When a Ta atom (in C8H24N4Ta; bonded to 4 N, and to 2 Si of the surface) of reacted Ta(NMe2)5 (split into C8H24N4Ta (on Si and Ti) and C2H6N (on Ti)) on bare C54-TiSi2(001) (coverage 0.64 per nm²) is calculated with PBEsol ΔSCF on r2SCAN+rVV10 geometries (remark: its lab check passed, but had no case like this; the thin slab distorts; the surface is metastable, as it has a lower form; its calibration, in a metal, may not carry over; other products may be lower; less sure for a transition metal in a compound), the BE(Ta 4f7/2) relative to the Fermi edge with single-line experimental calibration is 23.36 eV.